Calculated properties

Formula  Case  Theory  Remark  Result
reaction AlCl* → Al* + Cl* on Al-terminated D023-ZrAl3(110)  -  r²SCAN+rVV10//rev-vdW-DF2  this method puts whole depositions too far uphill  energy of reaction with all species adsorbed separately -0.29 eV
hydroxylated m-HfO$_2$($\bar{1}$11) with 2.3 terminal and 2.3 bridging OH groups per nm²  band of the bend of OH bonded to two Hf (the lower in wavenumber of 2 such; 3 modes per cell) at the reacting site before the step O-H* + TaCl5 → O-TaCl4* + HCl, 1.3 nm² supercell  rev-vdW-DF2  not checked against measurements  infrared intensity per cell for polarization perpendicular to the surface 69 km/mol
copper (111) (clean starting surface, added nitrogen coverage 6.1 nm⁻²)  recoil ejection of N from the surface, PKA: N with 4 N–Cu bonds to the surface, depth from topmost atom: 0.16 Å, direction: outward normal, cell: 0.66 nm², temperature: 0 K  r²SCAN molecular dynamics  this method missed its lab check on differences between elements' cohesive energies  critical recoil energy 6.02 eV; threshold recoil energy as a multiple of the removal energy without relaxation 1.13
amorphous Ga-Zn oxide (Ga:Zn = 1:2)  O atom (bonded to 1 Ga and 2 Zn; to 1 Ga and 3 Zn without the defect; 3.46 Å from the defect) at an O vacancy holding two H (charge 0; as two H on metals; the missing O was bonded to 1 Ga and 3 Zn; nearest metals Zn at 2.0 Å, Ga at 2.2 Å, Zn at 2.3 Å, Zn at 2.3 Å and Ga at 3.3 Å)  HSE06 on r²SCAN geometries  such values missed their lab check; a learned potential made the glass  ¹⁷O quadrupole coupling C_Q (eQV_zz/h) -2.73 MHz
amorphous In-Zn oxide (In:Zn = 1:1)  O atom (bonded to 2 In and 1 Zn; 3.00 Å from the defect) at an O vacancy holding one H (charge +1; as H on metal; the missing O was bonded to 1 In and 3 Zn; nearest metals In at 1.8 Å, Zn at 2.1 Å, Zn at 2.3 Å, Zn at 3.1 Å and Zn at 3.3 Å)  r²SCAN  not checked against measurements; a learned potential made the glass; includes a lasting rearrangement of the glass; without the cell's charged background, about 0.2 eV higher per unit of positive charge; with the core hole its sign may differ  initial-state O 1s binding energy relative to the average for oxygen in the defect-free film -0.41 eV; defect-induced initial-state shift in the O 1s binding energy of the same atom 0.24 eV
beta-Si$_3$N$_4$  nearest-neighbor Hf$_{Si}$–O$_{i}$ pair, charge -1, spin 1/2, about C1 symmetry, nucleus: N with 3 Si at 1.71 to 1.72 Å, 4.31 Å from the atom with the most spin  PBEsol on HSE06 geometries  this charge is never the stable one  ¹⁴N isotropic hyperfine coupling constant 1.87 MHz; ¹⁴N anisotropic hyperfine constant b (A∥ = a + 2b) 1.22 MHz; ¹⁴N nuclear quadrupole coupling constant -2.10 MHz; spin-up minus spin-down electron count in the atom's Voronoi cell 0.021 electrons
p(2×2)-O on Ir(111) at a quarter monolayer in fcc hollows  gain peak (mostly the bend of CH bonded to two C and Ru; the 2nd highest in wavenumber of 3 such) in the infrared difference spectrum (after less before, reacting groups only, field normal to the surface, 20 cm-1 line width) of the step RuCp2 → C10H9Ru* + H* (RuCp2 dissociates at a C-H bond of a ring), 1.0 nm² supercell  r²SCAN+rVV10  not checked against measurements; the product may have lower forms  integrated absorption intensity A gained per cell, as for one IR line of equal height 1.5 km/mol
dehydrated amorphous SiO$_2$ surface exposing strained silicon atoms and bearing 1.4 free OH groups per square nanometer  Ru atom (bonded to H and 10 C) of intact adsorbed (benzene)(1,3-cyclohexadiene)ruthenium, at a coverage of 0.69/nm²  r²SCAN+rVV10  one small patch, and a learned potential made the glass; the surface is metastable, as it has a lower form  Ru-H bond distance 1.87 angstrom; Ru-C bond length (min) 2.11 angstrom; maximum Ru–C bond length 2.37 angstrom; z − z(top heavy atom of the adsorbate-free surface) 2.1 angstrom
arsenic dangling bond with two Ga neighbours and one Al neighbour plus an added H atom, near an Al$_2$O$_3$/GaAs(001) (As-terminated) interface  in the GaAs layer, 1.0 Å from its lower arsenic-terminated (001) boundary with Al$_2$O$_3$ (interface 2)  HSE  one site in one model; a metastable level; a lower structure may be missing; a nearby site is lower; a lower state of another sort isn't counted; this method missed its lab check  E$_t$ − E$_v$ (+2/+1), GaAs 0.71 eV
intermediate in the aqueous cleavage of the Si-O bond of Si(CH3)2(OH)-OSiH3 (a cluster model of a low-k organosilicate) by two HF  3 further explicit waters, etchant at 1 mol/L, its parts already together, associative path; at this point: adduct  ωB97M-V/SMD//B3LYP-D4  -  Si-O Wiberg bond order (bond to the leaving group) 0.68; partial charge on the central Si from IAO population analysis 1.68 e; leaving-oxygen IAO charge -0.99 e; Wiberg bond order of the new Si–F bond 0.41
surface step TiF$_4$* + H* → TiF$_3$* + HF* on the Si-terminated (111) surface of C54 TiSi$_2$ with 17.6 pre-adsorbed H per nm²  1.36 nm² surface supercell  harmonic transition-state theory on RPBE//rev-vdW-DF2  the surface itself rearranges; the layer has a lower arrangement that the search missed; the barrier may be too high, as the path starts above the reactants' lowest state; the layer rearranges into a higher form than its reference, and a lower one may exist; the search may have missed a lower arrangement of the layer; may include a further rebuilding of the surface; a lower path, on which other bonds change too, may exist; the barrier may be too low, as DFT didn't follow the whole path; may be too fast, as any rise to the separated fragments isn't counted  log10 of the forward reaction rate per site in s⁻¹ at unit coverages and 200 °C -21.8; log10 of the forward reaction rate per site in s⁻¹ at unit coverages and 300 °C -16.0; log10 of the forward reaction rate per site in s⁻¹ at unit coverages and 400 °C -11.8
ZrCp(NMe2)3 adsorbed on bare In0.5Ga0.5As(110)  molecular adsorption, coverage 0.51 nm⁻²  r²SCAN+rVV10  this method missed its lab check; the alloy is an ordered stand-in  adsorption energy, defined as E(adsorbate/surface) − E(surface) − E(free adsorbate) -1.58 eV